First-principles data

compound, theory, "forward barrier Ea,fwd, referenced to the adsorbed reactant [eV]"
the reaction NH2N* → NHN* + H* on Ir(100), RPBE//rev-vdW-DF2, 0.90